formula, space group, case, theory, remark, result
"Ru(0001), with a full layer of H in fcc hollows", -, "C atom (in a molecule with no bond to the surface; bonded to 3 C) of intact adsorbed benzaldehyde, coverage 0.99 per nm²", RPBE ΔSCF on r2SCAN+rVV10 geometries, "not checked against measurements; a charge-transfer final state, so the main line may lie higher", "core-level C 1s binding-energy shift (relative to C bonded to 3 C in gaseous benzaldehyde, after adding the adsorbate-free surface's work function) -1.60 eV"
"Ir(111), with a quarter layer of O in fcc hollows (2×2)", -, "C atom (in C4CrO4; bonded to O and Cr, and to 2 Ir of the surface) of reacted Cr(CO)6 (split into C4CrO4 (on Ir), CO2 (with O from the slab, with no bond to the surface) and CO (on Ir)), coverage 0.98 per nm²", PBEsol ΔSCF on r2SCAN+rVV10 geometries, not checked against measurements; other products may be lower, "C 1s CLS with the bare substrate's work function added, vs. gaseous Cr(CO)₆ (C site bonded to O and Cr) -2.04 eV"
hydroxylated wurtzite ZnO(0001) with a bridging OH density of 5.6 × 10¹⁴ cm⁻², -, "C atom (in C4H10Al; bonded to 3 H and C; 4.0 Å above the adsorbate-free surface's top heavy atom) of reacted AlEt3 (split into C4H10Al (on O) and C2H5 (on Zn)), at a coverage of 0.92/nm²", HSE06 ΔSCF on r2SCAN+rVV10 geometries, not checked against measurements; the slab has an unscreened polarization field; other products may be lower, C 1s core-level shift with respect to C bound to 3 H and one C in gas-phase triethylaluminum -2.44 eV
bare (1-102) surface of α-Al₂O₃, -, "C atom (bonded to 3 H and C; one of 2 alike) of intact adsorbed acetylacetone (enol), at a coverage of 0.82/nm²", r2SCAN ΔSCF on r2SCAN+rVV10 geometries, "not checked against measurements; at best metastable, as a reacted form is lower", "core-level C 1s binding-energy shift relative to C bonded to 3 H and C in gaseous Hacac, a mean over 2 such atoms 0.32 eV; initial-state part of the C 1s shift (relative to C bonded to 3 H and C in gaseous Hacac, a mean over 2 such atoms) 1.21 eV; final-state (screening) part of the C 1s shift (relative to C bonded to 3 H and C in gaseous Hacac, a mean over 2 such atoms) -0.89 eV"
F-covered α-cristobalite SiO₂(101) (F coverage = 4.9 nm⁻²), -, "C atom (in C9H17N2Zr; bonded to 3 H and N; one of 4 alike) of reacted ZrCp(NMe2)3 (split into C9H17FN2Zr (with F from the slab, with no bond to the surface) and C2H6N (on Si)), at a coverage of 0.61/nm²", PBEsol ΔSCF on r2SCAN+rVV10 geometries, not checked against measurements; other products may be lower, C 1s core-level shift relative to C bonded to 3 H and N in gas-phase ZrCp(NMe2)3 0.40 eV
clean Ta(110), -, "C atom (in CH3; bonded to 3 H, and to 3 Ta of the surface; one of 2 alike) of the adsorbed product of the step AlMe2* → AlMe* + Me* (earlier: AlMe3 monomer dissociates at its bond to Me), at a coverage of 0.81/nm²", RPBE ΔSCF on r2SCAN+rVV10 geometries, not checked against measurements; the product may have lower forms, vacuum-referenced C 1s BE shift (adsorbate-free substrate's work function added) from the vapor-phase AlMe3 value for C with bonds to 3 H and Al -0.65 eV
NH₂/NH-terminated β-Si₃N₄(0001) with 6.0 NH₂ nm⁻² and 6.0 NH nm⁻², -, "C atom (in a molecule with no bond to the surface; bonded to 3 H and C) of intact adsorbed Si(nPr)(OMe)3, at a coverage of 0.67/nm²", r2SCAN ΔSCF on r2SCAN+rVV10 geometries, not checked against measurements, core-level C 1s binding-energy shift (relative to C bonded to 3 H and C in gaseous Si(nPr)(OMe)3) -1.05 eV; initial-state part of the C 1s shift (relative to C bonded to 3 H and C in gaseous Si(nPr)(OMe)3) -0.13 eV; final-state (screening) part of the C 1s shift (relative to C bonded to 3 H and C in gaseous Si(nPr)(OMe)3) -0.92 eV
4H-silicon carbide, No. 186, "antisite Si on the C sublattice next to a substitutional F impurity at the C site, 4H polytype, charge +1, on the C site with 4 Si at 1.89 Å, atom: C with 4 Si at 1.86 to 1.92 Å, 3.2 Å from the defect", HSE06 ΔSCF on r2SCAN geometries, such values missed their lab check, C 1s XPS chemical shift vs. the equivalent site in the defect-free crystal 0.87 eV; C 1s core-level binding energy shift relative to the average over C sites in the perfect crystal 0.85 eV